DFT results

Q: What does HSE06+D3 give for Ga2Se5 (gallium selenide) (#15)?
A: The formation energy is -0.48 eV/atom.